Simulation summary

When one Ne atom in Sc$_2$O$_3$ in the amorphous state (at one cell's bottleneck, in a ring of 5 Sc and 5 O atoms, centred 1.52 Å from the nearest atom of the undisturbed glass, closest contact Ne to Sc 2.18 Å, at the transition state) is calculated with r²SCAN+rVV10 (remark: a learned potential made the glass; bonds of the glass change; one of the path's saddles is unconfirmed, so the barrier may be too low; a lower path may be missing), the harmonic wavenumber ν̃ of the highest-frequency guest mode in a rigid glass matrix is 420 cm-1 and the 2nd highest harmonic frequency of the guest (host atoms fixed) is 310 cm-1. When a H interstitial paired with the O vacancy in o-HfO$_2$ (Pca2$_1$) (charge -3, at a 3-fold site of O, C1 symmetry, local vibrational mode: the highest of 3) is calculated with PBEsol at r²SCAN's lattice (remark: the structure may be metastable in r2SCAN), the vibrational frequency in the harmonic approximation is 1810 cm-1. When C_Si near the 4H-SiC(11$\bar{2}$0)/SiO$_2$ interface (2.3 Å deep in the 4H-SiC, measured from interface 1) is calculated with HISS (remark: one site in one model; shallow levels aren't counted), the q(E$_F$ = E$_{VBM}$), 4H-SiC is 1 e and the stable charge state for E$_F$ at the 4H-SiC conduction band minimum is 0.00 e. When a bilayer of GaSe-type GaInSe2 (Se-In-Ga-Se from the bottom) on GaSe-type GaInSe2 (Se-Ga-In-Se from the bottom) in AbbA CbbC stacking (stacking sequence read from the bottom up, capital letters denote anions) is calculated with r²SCAN+rVV10 (remark: not checked against measurements; rough, as the fitted sliding curve is poor), the interlayer shear phonon frequency with the layers treated as rigid is 11.9 cm-1. We ran transition-state theory on rev-vdW-DF2 on r²SCAN+rVV10 geometries on one NH3 molecule in TiSi$_2$O$_6$ in the amorphous state (remark: not checked against measurements; a learned potential made the glass; may hold only below about 10^-7 Pa; uncertain by an order of magnitude or more; a real film may be far more permeable; in some cells one of the path's saddles is unconfirmed, so the barrier may be too low, or a lower path may be missing, or counted from a lower form of the glass) and found that its common logarithm of the infinite-dilution permeability in mol m⁻¹ s⁻¹ Pa⁻¹ at T = 25 °C (median of 5 supercells) is -25.1. We ran r²SCAN+rVV10 on Sc/H co-substituted polar orthorhombic ZrO$_2$, Sc at 6.25% of the cation sublattice and H at 3.12% of the anion sublattice (stress-free boundary conditions, one quasirandom Zr$_{30}$Sc$_2$O$_{62}$H$_2$ simulation cell, whole-cell polarization switching that swaps polar and spacer layers) and found that its anion switching displacement relative to the cations (mean) is 0.567 Å and its anion effective charge Z$_{eff}$ averaged over its displacement is -1.94 e. When an N vacancy with added O near the SiO$_2$/GaN(1$\bar{1}$00) interface (0.5 angstroms inside the GaN from interface 1) is calculated with HISS (remark: one site in one model; the defect moves or rebonds away from this site; includes a wider rearrangement of the stack; not checked against measurements), the passivation energy ΔE$_{pass}$ w.r.t. molecular O$_2$ at E$_F$ − E$_{VBM}$ = E$_g$/2 in GaN (< 0 if exothermic) is -4.67 eV and the passivation reaction energy (negative if exothermic) from H2O, releasing H2 (Fermi level at mid-gap of GaN) is -1.91 eV. We ran B3LYP-D4/C-PCM on the third transition state in the aqueous cleavage of the Si-N bond of Si(OSiH3)(NH2)2-NHSiH3 (a cluster model of silicon oxynitride) by HO2⁻ (keeping its O-O bond) (3 further explicit waters, etchant at 1 mol/L, associative path; at this point: Si-N breaks) and found that its Si-N bond distance (bond to the leaving group) is 2.501 Å and its imaginary-mode frequency ν$_i$ (magnitude) is 111 cm-1.